First-principles data

* Cu6SbAsSe8 (space group Amm2): hybrid DFT (HSE06) (remark: doubtful: it includes the strain energy of another functional's geometry) ΔH_mix relative to Cu3AsSe4 (Pmm2) and Cu3SbSe4 (Pmm2) 4.866 meV per atom
* tetragonal hafnium tantalum germanide HfTaGe (space group #139), (100) facet, 7.7 Å film: DFT (r2SCAN) density of electronic states g(E) within roughly 0.2 eV on either side of the Fermi level 0.879 states/eV per atom
* trigonal mercury zinc selenide Hg2ZnSe3 (space group #156), (11-20) facet, 6.3 Å film: hybrid DFT (HSE06) ionization potential (IP) 5.97 eV
* Pd2AgSn2 (space group P-3m1), Sb substituting for Sn, 1 in 12: DFT (PBEsol) density of electronic states g(E) within roughly 0.4 eV on either side of the Fermi level 0.294 states/eV per atom
* HfTe (space group P-6m2), (11-20) surface, 5.5 Å film: hybrid DFT (HSE06) theoretical band-gap energy 0.00 eV
* hexagonal Ca2La3Sn3 intermetallic (space group #193), neutral H at an interstitial site, 32-atom cell, from the pure elements: DFT (r2SCAN) defect formation energy -0.99 eV
* Mg3Cd2HgTe6 (space group P3m1), neutral Hg vacancy, 48-atom cell: DFT (r2SCAN) mean outward relaxation of the nearest neighbours around the defect -0.210 Å, maximum displacement of a host atom from its unrelaxed position 0.231 Å
* orthorhombic Y3Pt intermetallic (space group #62): MACE-MPA-0 (machine-learned potential) cell volume per atom 28.0 Å3/atom
* orthorhombic lanthanum copper oxide La3CuO6 (space group #36), neutral vacancy on the O sublattice (site 2 of 4), 40-atom cell, from the pure elements: DFT (PBEsol) defect formation energy 0.68 eV
* MgHfPt2Bi2 (space group I-42d), (110) surface, 4.6 Å film: DFT (PBEsol) theoretical band-gap energy 0.19 eV
* orthorhombic barium strontium germanide BaSrGe3 (space group #63), (001) facet, 10.5 Å film: optB88-vdW (remark: doubtful: it includes the strain energy of another functional's geometry) γ_surf 0.65 J/m2
* V4Mn3Mo (space group Im-3m): DFT (r2SCAN) (remark: doubtful) net spin moment 0.13 μB/atom
* tetragonal gallium aluminum phosphide GaAl7P8 (space group #111), Si dopant on an Al site (site 2 of 4), 1 in 14: DFT (PBEsol) (remark: doubtful) net magnetic moment of the simulation cell (spin only) 0.136 Bohr magnetons, maximum atom-resolved spin moment 0.011 Bohr magnetons
* monoclinic CaSn3GeO9 (space group #5): hybrid DFT (HSE06) Ge–neighbour distance averaged over the 4 closest atoms 1.905 Å, Sn–neighbour distance averaged over the 4 closest atoms 1.960 Å
* Sn5S6Se4, Cl dopant on a S site (site 2 of 3) in a sheet, 1 in 12: DFT (r2SCAN) (remark: doubtful) WF 5.09 eV
* monoclinic Ag2In2Te3Se (space group #5): DFT (r2SCAN) formation energy from the elements -0.41 eV/atom
* HfTa4C5 (space group I4/m): SCAN+rVV10 density of electronic states g(E) within roughly 0.2 eV on either side of the Fermi level 0.277 states/eV per atom
* Mg2ZrTi intermetallic, (110) surface slab, about 8 Å thick, with Ag for the outermost Mg: DFT (PBEsol) (remark: doubtful: the cells may be in different spin or electronic states, so their differences needn't come from the stated change) WF 3.69 eV
* orthorhombic Fe3PtPd2 intermetallic (space group #47), neutral Pt antisite on the Fe site (next to 4 Fe and 8 Pd), 36-atom cell, from the pure elements: SOGGA (remark: doubtful: it includes the strain energy of another functional's geometry) defect formation energy -0.42 eV
* tetragonal lanthanum nickel silver silicide La2Ni3AgSi4 (space group #115), neutral vacancy on the Ni sublattice (4-fold site), 30-atom cell: hybrid DFT (HSE06) density of electronic states g(E) within roughly 0.4 eV on either side of the Fermi level 0.328 states/eV per atom
* tetragonal scandium titanium arsenide Sc4TiAs5 (space group #87), neutral vacancy on the As sublattice (next to 5 Sc and 1 Ti), 40-atom cell: r2SCAN+rVV10 density of electronic states g(E) within roughly 0.4 eV on either side of the Fermi level 0.364 states/eV per atom
* InAl5N4As2 (space group R3), neutral As vacancy (next to 3 Al and 1 In), 48-atom cell, from the pure elements: DFT (PBEsol) defect formation energy 1.95 eV
* rhombohedral Rh4Ni intermetallic (space group #166): DFT (PBEsol) bulk modulus B 279 GPa
* orthorhombic K2SiAsP (space group #46): PBEsol+D3(BJ) ΔH_mix relative to K2SiP2 (Ibam) and K2SiAs2 (Ibam) 2.906 meV per atom, directionally averaged hole effective mass (harmonic mean) 0.745 m0
* tetragonal VCr2Rh5 intermetallic (space group #139): SevenNet-0 (machine-learned potential) cell volume per atom 13.7 Å3/atom
* hexagonal niobium vanadium nitride Nb4VN5 (space group #187), C dopant on a N site (site 2 of 3), 1 in 20: r2SCAN-L density of electronic states g(E) within roughly 0.4 eV on either side of the Fermi level 0.236 states/eV per atom
* Ti2Fe (space group I4/mmm), (110) surface, 10.4 Å film: DFT (PBEsol) density of electronic states g(E) within roughly 0.2 eV on either side of the Fermi level 0.926 states/eV per atom
* MnNi3Te2Se2 (space group Cmm2): DFT-LDA density of electronic states g(E) within roughly 0.4 eV on either side of the Fermi level 0.695 states/eV per atom
* tantalum tungsten carbide TaWC2, (11-20) surface slab, about 7 Å thick, with Ti for the outermost Ta: DFT (r2SCAN) net spin moment 0.07 μB/atom
* tetragonal sodium mercury tin selenide Na2HgSnSe4 (space group #82), (100) facet, 6.7 Å film: AM05 (remark: doubtful: it includes the strain energy of another functional's geometry) γ_surf 0.25 J/m2
* Sn5Ge11 (space group P-4m2): DFT (r2SCAN) a 4.220 Å, unit-cell edge length c 23.87 Å
* monoclinic gallium aluminum antimonide GaAl2Sb3 (space group #9), (010) facet, 19.5 Å film: r2SCAN+D4 EA 4.08 eV